First-principles data

Q: What does LAK on r2SCAN geometries give for an In atom (neighbours O at 2.11, 2.14, 2.15 and 2.30 Å; nearest metal Ga at 2.97 Å; 1.7 Å from the defect) with the most spin in its sphere at an O vacancy (charge +1; the missing O was bonded to 2 In and 1 Ga; nearest metals In at 1.7 Å, In at 2.1 Å, Ga at 2.1 Å, Ga at 3.2 Å and Zn at 3.4 Å) in In-Ga-Zn oxide (amorphous, 2:1:2 metal atomic ratio) (remark: not checked against measurements; a learned potential made the glass; it may ionize in a larger cell; the isotropic part lacks core polarization; this form is never the stable one in HSE06)?
A: The isotropic ¹¹⁵In hyperfine coupling is 2489 MHz, the principal ¹¹⁵In hyperfine value (smallest in size) is 2414 MHz, the principal ¹¹⁵In hyperfine value (middle in size) is 2422 MHz and the principal ¹¹⁵In hyperfine value (largest in size) is 2632 MHz.

Task: estimate the r²SCAN result for an In atom (neighbours O at 2.07, 2.09, 2.15, 2.16 and 2.25 Å; nearest metal Ga at 2.98 Å; 2.73 Å from the defect) at an O vacancy holding two H (charge +1; as two H on metals; the missing O was bonded to 1 In and 3 Zn; nearest metals Zn at 1.8 Å, In at 2.0 Å, Zn at 2.1 Å, Zn at 3.0 Å and Zn at 3.1 Å) in InGaZnO₄ (amorphous, low density, 4.75 g/cm³) (remark: a learned potential made the glass; the structure isn't a minimum in HSE06; this method's Ga and In couplings were 30 to 70% too small in two measured radicals; the isotropic part lacks core polarization; this form is never the stable one in HSE06).
Answer: isotropic ¹¹⁵In hyperfine coupling -40.2 MHz, principal ¹¹⁵In hyperfine value (smallest in size) -38.4 MHz, principal ¹¹⁵In hyperfine value (middle in size) -40.6 MHz and principal ¹¹⁵In hyperfine value (largest in size) -41.6 MHz

Q: What does r²SCAN give for the metal with the most spin at an O vacancy (charge +1) in In-Ga-Zn oxide (amorphous, 4:2:3 metal atomic ratio) (remark: not checked against measurements; a learned potential made the glass; this method's Ga and In couplings were 30 to 70% too small in two measured radicals; the isotropic part lacks core polarization; such forms are almost never the stable ones; most sites may ionize in a larger cell)?
A: The isotropic ¹¹⁵In hyperfine coupling (mean over 10 sites where that is In) is 2790 MHz, the isotropic ¹¹⁵In hyperfine coupling (lowest of 10 sites where that is In) is 1246 MHz, the isotropic ¹¹⁵In hyperfine coupling (highest of 10 sites where that is In) is 5529 MHz and the scatter (1σ) of the isotropic ¹¹⁵In hyperfine coupling (over 10 sites where that is In) is 1170 MHz.

Q: What does LAK on r2SCAN geometries give for an In atom (neighbours O at 2.12, 2.14, 2.15, 2.16 and 2.25 Å; nearest metal In at 3.21 Å; 4.45 Å from the defect) at an O vacancy (charge +1; the missing O was bonded to 2 In and 1 Ga; nearest metals In at 1.8 Å, In at 2.1 Å, Ga at 2.6 Å, Ga at 3.2 Å and Ga at 3.4 Å) in amorphous InGaO_x (In/Ga = 2/1) (remark: not checked against measurements; a learned potential made the glass; the isotropic part lacks core polarization; this form is never the stable one in HSE06)?
A: The isotropic ¹¹⁵In hyperfine coupling is 63.2 MHz, the principal ¹¹⁵In hyperfine value (smallest in size) is 62.5 MHz, the principal ¹¹⁵In hyperfine value (middle in size) is 63.0 MHz and the principal ¹¹⁵In hyperfine value (largest in size) is 64.0 MHz.

Task: estimate the HSE06 on r2SCAN geometries result for the metal with the most spin at an O vacancy (charge +1) in amorphous InZnO_x (In/Zn = 1/3) (remark: not checked against measurements; a learned potential made the glass; this method's Ga and In couplings were 30 to 70% too small in two measured radicals; the isotropic part lacks core polarization; such forms are almost never the stable ones; most sites may ionize in a larger cell).
Answer: isotropic ¹¹⁵In hyperfine coupling (mean over 6 sites where that is In) 3333 MHz, isotropic ¹¹⁵In hyperfine coupling (lowest of 6 sites where that is In) 2158 MHz, isotropic ¹¹⁵In hyperfine coupling (highest of 6 sites where that is In) 4388 MHz and scatter (1σ) of the isotropic ¹¹⁵In hyperfine coupling (over 6 sites where that is In) 791 MHz

Q: What does HSE06 on r2SCAN geometries give for an In atom (neighbours O at 2.10, 2.14, 2.16, 2.16, 2.17 and 2.34 Å; nearest metal Ga at 2.95 Å; 4.62 Å from the defect) at an O vacancy (charge +1; the missing O was bonded to 3 Ga; nearest metals Ga at 1.5 Å, Ga at 2.4 Å, Ga at 2.7 Å, Ga at 2.8 Å and Ga at 3.1 Å) in amorphous In-Ga oxide (In:Ga = 1:5) (remark: not checked against measurements; a learned potential made the glass; it may ionize in a larger cell; this method's Ga and In couplings were 30 to 70% too small in two measured radicals; the isotropic part lacks core polarization; this form is never the stable one in HSE06)?
A: The isotropic ¹¹⁵In hyperfine coupling is 317 MHz, the principal ¹¹⁵In hyperfine value (smallest in size) is 312 MHz, the principal ¹¹⁵In hyperfine value (middle in size) is 312 MHz and the principal ¹¹⁵In hyperfine value (largest in size) is 327 MHz.

Q: What does HSE06 on r2SCAN geometries give for an In atom (neighbours O at 2.09, 2.13, 2.15, 2.24 and 2.25 Å; nearest metal Zn at 3.22 Å; 2.18 Å from the defect) at an O vacancy (charge +1; the missing O was bonded to 2 In and 2 Zn; nearest metals Zn at 1.7 Å, In at 2.1 Å, In at 2.2 Å, Zn at 2.9 Å and Zn at 3.4 Å) in In-Ga-Zn oxide (amorphous, 5:1:3 metal atomic ratio) (remark: not checked against measurements; a learned potential made the glass; the structure isn't a minimum in HSE06; it may ionize in a larger cell; this method's Ga and In couplings were 30 to 70% too small in two measured radicals; the isotropic part lacks core polarization; this form is never the stable one in HSE06)?
A: The isotropic ¹¹⁵In hyperfine coupling is 258 MHz, the principal ¹¹⁵In hyperfine value (smallest in size) is 238 MHz, the principal ¹¹⁵In hyperfine value (middle in size) is 239 MHz and the principal ¹¹⁵In hyperfine value (largest in size) is 297 MHz.

Q: What does HSE06 on r2SCAN geometries give for an In atom (neighbours O at 2.14, 2.14, 2.16, 2.25 and 2.31 Å; nearest metal In at 3.29 Å; 4.64 Å from the defect) at an O vacancy (charge +1; the missing O was bonded to 1 In, 1 Ga and 2 Zn; nearest metals Ga at 1.6 Å, In at 2.1 Å, Zn at 2.2 Å, Zn at 2.9 Å and Zn at 2.9 Å) in In-Ga-Zn oxide (amorphous, 5:1:6 metal atomic ratio) (remark: not checked against measurements; a learned potential made the glass; it may ionize in a larger cell; this method's Ga and In couplings were 30 to 70% too small in two measured radicals; the isotropic part lacks core polarization; this form is never the stable one in HSE06)?
A: The isotropic ¹¹⁵In hyperfine coupling is 40.1 MHz, the principal ¹¹⁵In hyperfine value (smallest in size) is 39.0 MHz, the principal ¹¹⁵In hyperfine value (middle in size) is 39.2 MHz and the principal ¹¹⁵In hyperfine value (largest in size) is 42.2 MHz.